Formula & Space group & Theory & c$_V$(298 K) [kJ/(kg K)] \\
\hline
MoN$_3$Y & P2$_1$/m & DFT (r2SCAN) & 0.402 \\
MnNaO$_4$Rb$_2$ & P2$_1$/m & r²SCAN+U & 0.525 \\
β-B$_4$BaO$_7$ & - & DFT (r2SCAN) & 0.537 \\
O$_2$V & C2/m & r²SCAN+U & 0.648 \\
BF$_4$Rb & Pnma & DFT (r2SCAN) & 0.631 \\
PdSb2F12 & P-1 & r²SCAN+rVV10 & 0.522 \\
AgCaS$_4$Ta & Cmcm & r²SCAN+rVV10 & 0.347 \\
Ba$_2$BrN & R$\bar{3}$m & r²SCAN+rVV10 & 0.260 \\
Gd$_2$O$_{15}$W$_4$ & P2$_1$/c & DFT (r2SCAN) & 0.303 \\
KCuO & I4/mmm & DFT (r2SCAN) & 0.546 \\
orthorhombic NH4F·NH3 & Pca2_1 & r²SCAN+rVV10 & 1.86 \\
AuKSe$_2$ & P4/mbm & r²SCAN+rVV10 & 0.244 \\